monoclinic Ag2PtI5 [Cm, #8] by r2SCAN+rVV10 → states at the Fermi level 0.13 per eV per atom